First-principles data

We ran r2SCAN on Mg2AlTi3S8 (R-3m) and found that its formation energy per atom is -1.52 eV/atom.
We ran r2SCAN+rVV10 on RbSmGeS4 (P21/m) and found that its formation energy per atom is -1.49 eV/atom.
When Sr2ScAs2 (Ibam) is calculated with r2SCAN+rVV10, the formation energy per atom is -1.27 eV/atom.
We ran r2SCAN on Fe2NiIr5 (I4/mmm) and found that its formation energy per atom is -0.07 eV/atom.
When PbH3SBr3 (Cm) is calculated with r2SCAN+rVV10, the formation energy per atom is -0.53 eV/atom.
When La2CoGaSb (P4/mmm) is calculated with r2SCAN+rVV10, the formation energy per atom is -0.73 eV/atom.
When K3LaNp2Te6 (C2/m) is calculated with r2SCAN+rVV10, the formation energy per atom is -1.54 eV/atom.
When LiNpAsO (P4/nmm) is calculated with r2SCAN, the formation energy per atom is -2.04 eV/atom.
We ran r2SCAN+rVV10 on Ag2HgSeI2 (Cmc21) and found that its formation energy per atom is -0.26 eV/atom.
We ran r2SCAN on PdAuAl (P-62m) and found that its formation energy per atom is -0.62 eV/atom.
We ran r2SCAN+rVV10 on C16H12BF4FeNO2 (P-1) and found that its formation energy per atom is -0.52 eV/atom.
We ran r2SCAN on CaNiRh (Imma) and found that its formation energy per atom is -0.33 eV/atom.